DFT results

At the DFT-PBEsol level, ordered BaZnGe0.5Sn0.5 (space group P-6m2, no. 187) shows a formation energy of -0.50 eV per atom. According to MACE-MPA-0 (machine-learned potential), AuSnBi (space group P3m1, no. 156) has a formation energy of -0.07 eV per atom. According to DFT (LDA), Cs2Rb2KCuP2 (space group R-3m, no. 166) (remark: doubtful: it includes the strain energy of another functional's geometry) has a formation energy of -0.32 eV per atom. At the r²SCAN+D3(BJ) level, TaSeS (space group Pm, no. 6) shows a formation energy of -1.09 eV per atom. According to BEEF-vdW, CuP2VS6 (space group P2/c, no. 13) (remark: not the ground state; doubtful: it includes the strain energy of another functional's geometry) has a formation energy of -0.41 eV per atom. At the PET-OMat-S (machine-learned potential) level, Pt5TiGe3 (space group Amm2, no. 38) shows a formation energy of -0.48 eV per atom. At the DFT-HSE06 level, Zn5Hg2Se7 (space group R3m, no. 160) shows a formation energy of -0.69 eV per atom. At the DFT (LDA) level, Fe5Pt3 (space group P4/mmm, no. 123) (remark: doubtful: it includes the strain energy of another functional's geometry) shows a formation energy of -0.07 eV per atom. According to OFR2, Sr2In6Si (space group P-3m1, no. 164) (remark: doubtful: it includes the strain energy of another functional's geometry) has a formation energy of -0.30 eV per atom. According to DFT-PBEsol, ordered CdSn0.5Ge0.5AsSb (space group P1, no. 1) has a formation energy of -0.01 eV per atom. According to DFT-r2SCAN, NaLi2Ba3SbBi2 (space group Imm2, no. 44) (remark: doubtful: it includes the strain energy of another functional's geometry) has a formation energy of -0.99 eV per atom. According to DFT-r2SCAN, W3ZrS6Te2 (space group Imm2, no. 44) (remark: doubtful: it includes the strain energy of another functional's geometry) has a formation energy of -0.82 eV per atom. At the DFT-r2SCAN level, ordered HfSn0.5Ge0.5O4 (space group Cmmm, no. 65) shows a formation energy of -2.85 eV per atom. At the MACE-MPA-0 (machine-learned potential) level, CaB2O4 (space group I4/m) shows a formation energy of -2.73 eV per atom. Experiment gives CaB2O4 (Pbcn) a formation enthalpy of -2031 kJ/mol (298 K). At the DFT-r2SCAN level, LuAuAg (space group I4mm, no. 107) shows a formation energy of -0.66 eV per atom. At the DFT-r2SCAN level, BaLa2ZnS5 (space group I4/mcm, no. 140) shows a formation energy of -2.19 eV per atom. At the r²SCAN+D3(BJ) level, ZrTiS6 (space group P-1) shows a formation energy of -1.38 eV per atom. According to rMS-RPBEl, PdNiInSb (space group P4mm, no. 99) (remark: doubtful: it includes the strain energy of another functional's geometry) has a formation energy of -0.19 eV per atom. According to MS2, Na2PbSiSe4 (space group I-42m, no. 121) (remark: doubtful: it includes the strain energy of another functional's geometry) has a formation energy of -0.76 eV per atom. According to DFT-PBEsol, BaCaNH (space group P63mc, no. 186) has a formation energy of -0.58 eV per atom. According to DFT (LDA), TiCu2Al (space group Fm-3m, no. 225) has a formation energy of -0.34 eV per atom. According to DFT-PBEsol, LaCuCoP2 (space group I-4m2, no. 119) has a formation energy of -0.89 eV per atom. According to rev-vdW-DF2, In3AlNSb3 (space group P3m1, no. 156) (remark: doubtful: it includes the strain energy of another functional's geometry) has a formation energy of 0.15 eV per atom. At the DFT-HSE06 level, NbIr (space group Pnma) shows a formation energy of -0.59 eV per atom.